Within PBEsol, a sheet of TiVSe2Te2 (+2% biaxial strain in its plane) is found to have a N(E) within ~0.2 eV of E_F of 0.547 states/eV per atom, a spin polarisation near the Fermi level of 55.04 %, a maximum local spin moment of 1.246 μ_B, an E_strain of 5.572 meV per atom and a mean in-plane 2D stress (positive = tensile) of 1.281 N/m.
AsMn2SbO6 in R3m (-3% biaxial strain in the (0001) plane) was studied in PBEsol, where its N(E) within ~0.2 eV of E_F equals 0.135 states/eV per atom, its spin polarisation near the Fermi level equals 100 % and its maximum local spin moment equals 3.671 μ_B.
Within PBEsol, rutile VO2 in No. 136 (-2% uniaxial strain along [001]) is found to have a N(E) within ~0.2 eV of E_F of 0.523 states/eV per atom, a spin polarisation near the Fermi level of 69.71 %, a maximum local spin moment of 0.945 μ_B, an E_strain of 4.345 meV per atom and a uniaxial stress (tension positive) of -6.744 GPa.
Within rev-vdW-DF2, CrPtTe4 in No. 10 (at 8 GPa) is found to have a N(E) within ~0.2 eV of E_F of 0.350 states/eV per atom, a spin polarisation near the Fermi level of 11.57 % and a maximum local spin moment of 2.692 μ_B.
A15 Mo3Ga (-2% biaxial strain in the (001) plane) was studied in PBE, where its N(E) within ~0.2 eV of E_F equals 0.445 states/eV per atom, its E_strain equals 20.02 meV per atom and its average in-plane stress (tensile positive) equals -10.60 GPa.
ZrCuSi2 in No. 129 (-2% biaxial strain in the (001) plane) was studied in LDA, where its N(E) within ~0.2 eV of E_F equals 0.361 states/eV per atom, its E_strain equals 10.11 meV per atom and its average in-plane stress (tensile positive) equals -5.756 GPa.
ordered Al2Se1.5Te1.5 in No. 10 (+1.5% biaxial strain in the (001) plane) was studied in PBE+D3(BJ)+SOC, where its N(E) within ~0.2 eV of E_F equals 0.178 states/eV per atom.
Within PBEsol, ordered Zr0.5Ti0.5Si in No. 11 is found to have a N(E) within ~0.2 eV of E_F of 0.291 states/eV per atom.
CoPtAl2 in No. 123 (at 6 GPa) was studied in PBEsol, where its N(E) within ~0.2 eV of E_F equals 0.395 states/eV per atom, its mean carrier speed at the Fermi energy equals 5.578 10⁵ m/s, its spin polarisation near the Fermi level equals 10.53 % and its maximum local spin moment equals 0.700 μ_B.
Within PBE, AgCuCoSn in No. 216 is found to have a N(E) within ~0.2 eV of E_F of 0.719 states/eV per atom, a mean carrier speed at the Fermi energy of 4.194 10⁵ m/s, a spin polarisation near the Fermi level of -41.71 % and a maximum local spin moment of 0.862 μ_B.
Within PBEsol, YSc in No. 187 (+1.5% uniaxial strain along [0001]) is found to have a N(E) within ~0.2 eV of E_F of 1.976 states/eV per atom, a mean carrier speed at the Fermi energy of 2.486 10⁵ m/s, an E_strain of 1.861 meV per atom and a uniaxial stress (tension positive) of 1.196 GPa.
Within PBE, Pb2RuSnO6 in P4/mmm is found to have a N(E) within ~0.2 eV of E_F of 0.341 states/eV per atom, a spin polarisation near the Fermi level of -7.87 % and a maximum local spin moment of 0.833 μ_B.